crystal	system	method	remark	result
adsorbate-free Ta(110)	surface Ta atom (bonded to 10 Ta, and to O of the adsorbate; level with the adsorbate-free surface's top heavy atom; one of 4 alike) beside intact adsorbed Mo(CO)6, surface coverage 0.81 nm⁻²	r2SCAN on r2SCAN+rVV10 geometries	-	ground-state Bader charge of Ta 0.18 e; QTAIM charge of Ta in the presence of the core hole, including the hole's charge -0.51 e
monoclinic ZrO2	N on the O site, at the O site with 3 Zr neighbors (average distance 2.09 Å), spin moment 1 μB in the +4 charge state and 0 μB in the +3 charge state, with the +3 charge state in a metastable structure	DD-r2SCAN	it has rearranged away from the named sites; one charge is never the lowest (negative U); such values missed their lab check	free-to-bound emission linewidth at 0 K (electron capture in charge state +4) 0.53 eV